Q: What does DFT-r2SCAN give for ordered Cd0.375Hg0.25Zn0.375S (P3m1)?
A: The m_e* is 0.14 mₑ.

Task: estimate the TASK result for Cd3BiBr2Cl (Pm).
Answer: m_e* 0.16 mₑ

Q: What does DFT-PBEsol give for ordered Sn0.5Ge0.1Si0.4 (Imm2) (remark: doubtful: the gap is so narrow that the bands may be inverted)?
A: The m_e* is 0.12 mₑ.

Task: estimate the DFT-r2SCAN result for AgAsN2 (I-42d).
Answer: m_e* 0.20 mₑ

Task: estimate the DFT-PBEsol result for Mg2LaTaO6 (C2/m).
Answer: m_e* 0.56 mₑ

Q: What does DFT-HSE06 give for SnNaP (R3m)?
A: The m_e* is 0.27 mₑ.

Q: What does r2SCAN+SOC give for Sc2CF2 (P-3m1)?
A: The m_e* is 0.65 mₑ.

Task: estimate the AK13 result for BaB2HfO6 (R-3).
Answer: m_e* 1.63 mₑ